wurtzite aluminum nitride (space group P6$_{3}$mc, no. 186), substitutional boron impurity at the aluminum site neighboring a substitutional lithium impurity at the aluminum site, charge -1, spin 1/2, about C1 symmetry, nucleus: Al with 4 N at 1.88 to 1.93 Å, 4.31 Å from the atom with the most spin by r2SCAN on HSE06 geometries => ²⁷Al C$_{Q}$ 2.80 MHz, Voronoi spin population of the atom 0.011 electrons